We ran r2SCAN+D3(BJ)+SOC on InSiTe3 (space group C2/m) and found that its average electron effective mass is 0.58 m_0.
We ran r²SCAN on ordered Sr₀.₅Ca₀.₅InAlTe₂Se₂ (space group P2, #3) and found that its average electron effective mass is 0.25 m_0.
When KBaHgBi (space group F-43m) is calculated with GGA-PBEsol, the average electron effective mass is 0.16 m_0.
We ran r²SCAN on AuAgRb₂Cs₂P₂ (space group C2, #5) and found that its average electron effective mass is 0.47 m_0.
When SnCdTlKTe₄ (space group I222, #23) is calculated with vdW-DF3-opt2, the average electron effective mass is 0.29 m_0.
When Ca₂Ge₃O₈ (space group C2/m, #12) is calculated with GGA-PBEsol, the average electron effective mass is 0.38 m_0.
When Zn₂MgS₂Se (space group Imm2, #44) is calculated with r²SCAN, the average electron effective mass is 0.20 m_0.
When ScAgZrS4 (space group Imma) is calculated with MGGAC, the average electron effective mass is 0.48 m_0.
We ran LDA on a two-dimensional structure of SiBiTe₃ (space group R3̄, #148) (1-layer-thick film) and found that its average electron effective mass is 0.12 m_0.
When GaScMgSe₄ (space group P222, #16) is calculated with LDA, the average electron effective mass is 0.32 m_0.
When MgCa₂S₃ (space group P3̄m1, #164) is calculated with r²SCAN, the average electron effective mass is 0.45 m_0.
We ran LDA on BiYO₄ (space group P2/c, #13) and found that its average electron effective mass is 0.34 m_0.
When PbGe2F6 (space group C2/m) is calculated with LDA, the average electron effective mass is 0.76 m_0.
When SnGeO₃ (space group P2₁/c, #14) is calculated with HSE, the average electron effective mass is 0.57 m_0.
We ran GGA-PBEsol on BiAlPt₂Zr₂ (space group I4̄2d, #122) and found that its average electron effective mass is 0.74 m_0.
When BaAg2GeSeS3 (space group Cm) is calculated with GGA-PBEsol, the average electron effective mass is 0.18 m_0.